compound; symmetry; case; measured; functional; remark; result
B1 CeN; -; -; band gap 0 eV (a metal, no gap); r2SCAN+rVV10; -; calculated band gap 0.00 eV
Si: the Si(001) surface with 3 Si added, structure 158cc8; -; -; -; PBEsol; -; E_rel (start = 0) 0.55 eV
TlOF; P-43m; -; -; r2SCAN; -; average volume per atom 13.5 A^3/atom
carbon-doped GaAs with a dopant concentration of 10^19.6 cm⁻³, annealed at 475 °C after growth at 475 °C, an anion share of 0.7 and a hydrogen pressure of 10^−1 bar; -; -; -; r2SCAN; an upper limit; log₁₀ of the solute saturation concentration in cm⁻³ 10.00
BePb6I14; R3; -; -; r2SCAN+rVV10; -; "lowest optical phonon frequency at Γ 20 1/cm; highest Γ-point phonon frequency including LO–TO splitting 534 1/cm"
Ta6C2N; P-31m; (11-22) slab; -; r2SCAN; -; surface energy σ 3.15 J m⁻²
Ba in a 10 nm thick Al7Ga14In15N36 layer; -; -; -; HSE06 with charge correction, with the valence edge from PBE+U shifted to HSE06; -; defect energy level relative to the valence band maximum 1.144 eV
LiSi5BO12; P1; -; -; r2SCAN; -; "mass density 1.58 g/cc; signed distance to the hull of all other phases (positive above) 73 meV/atom; energy of cohesion 6.29 eV atom⁻¹"
Yb3SiO; Pnma; (001) slab; -; r2SCAN+rVV10; -; work function Φ 2.65 eV
Ga2S3; Cmc21; -; -; r2SCAN+rVV10; -; net magnetic moment μ 0.00 μ_B/atom
ThNCl; P4/nmm; -; -; TASK; -; calculated TASK band gap indirectness (E_dir − Eg) 0.38 eV
GaAs:Be (N_Be = 10^19.3 cm⁻³, T_growth = 750 °C, anion share = 0.6); -; -; -; r2SCAN; in holes, at the solubility limit; log₁₀ of the upper limit on doping in cm⁻³ 20.64
LuAgS2; I41md; -; -; PET-MAD, in a cluster expansion on structures that the potential relaxed and DFT didn't; -; "order–disorder Tc (MLIP cluster expansion) 954 K; temperature at which the structure becomes fully disordered in a cluster expansion trained on machine-learning potential energies 994 K; proportion of antisites at 1000 K predicted by a cluster expansion of machine learning interatomic potential energies 50 %; ordering energy from an MLIP-based cluster expansion 51 meV/atom"
Li3Ir4Ga8; Pm-3m; interstitial H; -; r2SCAN; -; "E_bind (single H interstitial) -0.46 eV; lattice volume expansion due to a single hydrogen interstitial 7.4 Å³; ΔM_tot of the cell on adding one H atom 0.00 μ_B"
HgCd2F6; P-3m1; (0001) surface; -; HSE06, with the vacuum from r2SCAN+rVV10; -; "ionization energy (HSE06) 9.21 eV; EA (HSE06) 5.23 eV"
Nb3Mg2Y2B12; R-3m; (0001) slab; -; RPBE; -; "RPBE ΔE_ads(*H) -0.11 eV; E_ads of CH3 (RPBE) 1.09 eV; RPBE adsorption energy of H relative to that of CH3 -1.21 eV"
SrSeO3; P21/m; -; -; rev-vdW-DF2; -; "mass density 4.64 g/cc; signed distance to the hull of all other phases (positive above) -119 meV/atom"
Ir3ThGe2; P6/mmm; -; -; r2SCAN+rVV10; -; average volume per atom 17.3 A^3/atom
Hf5GaSn3; P63/mcm; -; -; r2SCAN; -; average volume per atom 20.7 A^3/atom
MOF-74(Zn) with 2 out of 6 Zn atoms replaced by Mg and F on the aromatic rings; -; -; -; PBE-D3; -; "host–guest binding energy for PH3 74.8 kJ mol⁻¹; mass density 1.26 g/cc; pore limiting diameter 9.9 Å"
RhBiTe; P31m; -; -; a learned potential, which relaxed it where DFT didn't; -; "MLIP-optimized volume 23.95 A^3/atom; ΔEf (MLIP-only relaxation) -0.280 eV atom⁻¹; ΔE_hull from MLFF-only structural relaxation 145 meV/atom"
Ni2Sc2B8H; Amm2; no spin; -; r2SCAN; -; formation energy -0.45 eV atom⁻¹
CrV; Pm-3m; -; -; r2SCAN; -; "site magnetic moment (max.) 1.69 μ_B; μ_0M_s 0.33 T; abs(P(EF)) 66 %"
tantalum-doped WS2 with a dopant concentration of 10^20.4 cm⁻³, annealed at 425 °C after growth at 900 °C, an anion share of 0.3 and a hydrogen partial pressure of 10^−3.5 bar; -; -; -; r2SCAN; hydrogen from H2 or its compound with the anion, whichever gives it the lower chemical potential; "base-10 logarithm of the hole concentration per cm³ 20.40; acceptor ionization energy 0.110 eV; log₁₀ of the solute saturation concentration in cm⁻³ 20.69; supersaturation (μ − μ_sat) -0.185 eV"